A surface O atom (bonded to Ru, and to C of the adsorbate; 1.0 Å above the adsorbate-free surface's top heavy atom) beside reacted hexafluorobutadiene (split into F (on Ru) and C4F5 (on O and Ru)) on Ru(0001)-(2×2) with 0.25 ML of O in hcp sites (coverage 0.99 per nm²) was studied in r2SCAN ΔSCF on r2SCAN+rVV10 geometries (remark: its lab check passed, but had no case like this; other products may be lower), where its O 1s core-electron binding energy (CEBE) from EF on a scale anchored to one measured line equals 531.84 eV.
An O atom (in a molecule with no bond to the surface; bonded to H and O; accepting an H bond from O) of intact adsorbed H2O2 on silanol-terminated SiO2 (α-cristobalite, (101) face) with 4.9 single ≡Si–OH sites per nm² (coverage 0.61 per nm²) was studied in HSE06 ΔSCF on r2SCAN+rVV10 geometries (remark: its lab check passed, but had no case like this; less sure, as electrons probably drifted into a level that the hole pulls down), where its O 1s binding energy (referenced to the vacuum level of the adsorbate-free surface, calibrated to one measured line) equals 540.99 eV and its XPS chemical shift of O 1s from the substrate component equals 3.04 eV.